Calculated properties

At the HSE06 level, Al2 B2 Ru1 [#127] shows a density of states within about 0.2 eV of the Fermi level of 0.137 states/eV per atom, a shear modulus (Hill average) of 124.7 GPa, a Young's modulus (Hill average) of 316.3 GPa, an elastic constant C11 of 544.2 GPa, an elastic constant C12 of 99.16 GPa and an elastic constant C13 of 86.65 GPa.

At the GW (G0W0@r2SCAN) level, Al1 Ga1 S1 Se2 [#8] (Cm order with 71% unlike pairs) shows a calculated band gap of 3.36 eV.

According to PBEsol, Ti4Fe5Ga [P4/mmm] has a density of states within about 0.2 eV of the Fermi level of 0.404 states/eV per atom.

According to SevenNet-0 (machine-learned potential), O1 P3 Ta1 Y2 [#71] (remark: without LO-TO splitting) has a highest zone-center phonon frequency of 556 cm-1.